Simulation summary

beta-Si3N4, interstitial Ir, charge -2, spin 1/2, about C3h symmetry, nucleus: Ir with 3 Si at 2.45 Å and 3 N at 2.57 Å, part of the defect and with the most spin / DD-PBE0 on HSE06 geometries (remark: transition-metal guests' couplings missed their lab check; this charge is never the stable one; much of the isotropic part may be the PAW potential's error; the PAW potential made test molecules' isotropic parts too large; the orbital term is left out, and may be large; the isotropic part lacks core polarization) / ¹⁹³Ir isotropic hyperfine coupling constant A_iso: 2088 MHz